* Sn2BiAsSe2S3 (space group Cm): hybrid DFT (HSE06) calculated energy gap 0.0 eV
* AgAu2Sn4 (space group R-3m, rhombohedral): DFT (PBEsol) calculated energy gap 0.0 eV
* Mn3Sn (space group Pm-3m): DFT (PBEsol) (remark: not the ground state) calculated energy gap 0.0 eV; vs measured: Mn3Sn (P63/mmc): band gap = 0 eV (a metal, no gap)
* Cu3In2 (space group Fddd): AM05 calculated energy gap 0.0 eV
* Mo4Ru2NiAl9 (space group P4mm, tetragonal): DFT (PBEsol) calculated energy gap 0.0 eV
* SrPbF6 (space group R-3): r²SCANh calculated energy gap 5.6 eV
* La2Co2Pb (space group R-3m, rhombohedral), using the La2Co2Ge cell parameters: DFT (PBEsol) calculated energy gap 0.0 eV
* ZnSbSe2I (space group C2/m), on the lattice of CdSbSe2I: DFT (PBEsol) calculated energy gap 1.2 eV